We ran r2SCAN+rVV10 on NbAuF10 [P-1, No. 2] and found that its conduction-band effective mass is 9.60 mₑ.
When Au2CaBaGe2 [P-3m1, No. 164] is calculated with r2SCAN meta-GGA, the average Bader charge of Ba is 1.32 e, the average Bader charge of Ca is 1.39 e, the average Bader charge of Au is -1.01 e and the average Bader charge of Ge is -0.34 e.
We ran r2SCAN+U on MoTlNa2F6 [P21/c, No. 14] and found that its conduction-band effective mass is 0.91 mₑ.
When Ca3AgO4 [Cmmm] is calculated with r2SCAN meta-GGA, the E_f is -2.41 eV atom⁻¹.
We ran r2SCAN shifted to the HSE06 gap on VUTlO6 [C2, No. 5] and found that its principal index of refraction at λ = 589 nm with vibration direction 29° from c is 1.89, its refractive index along the b axis at 589 nm is 2.04 and its 589 nm refractive index along an indicatrix axis inclined at 35° to a is 2.05.
We ran r2SCAN meta-GGA on AlMg11La [C2/m, No. 12] and found that its number of interstitial electrons per formula unit is 4.39.
When stolzite (lead tungstate) is calculated with r2SCAN meta-GGA, the elastic constant C16 is -13.2 GPa.
When SrBr2·6H2O [P321, No. 150] is calculated with r2SCAN+rVV10, the hole effective mass in the ab plane is 37 mₑ and the hole effective mass along the c axis is 0.65 mₑ.
We ran r2SCAN meta-GGA on Cu2Zr2GeSiAs2 [P-4m2, No. 115] and found that its magnitude of the As quadrupole coupling constant is 72.5 MHz and its highest ν_NQR(As) is 36.2 MHz.
We ran r2SCAN meta-GGA on Ga6RuNiBa2 [R-3m, No. 166] and found that its mean interband ε″ (800–2500 nm) is 37.
We ran r2SCAN meta-GGA on Sn2Ag3Ca2 [C2/m, No. 12] and found that its mean Bader basin volume V_Bader of Ca is 15.2 Å³, its mean Bader basin volume V_Bader of Ag is 24.6 Å³ and its mean Bader basin volume V_Bader of Sn is 31.9 Å³.
We ran r2SCAN with spin–orbit coupling on TlY(CO3)2 [C2/c] and found that its spin-splitting energy ΔE (VB) is 0.00 meV, its valence-band spin-splitting coefficient α is 0.00 eV Å, its CB spin splitting is 0.00 meV and its CB spin-splitting coefficient α is 0.00 eV Å.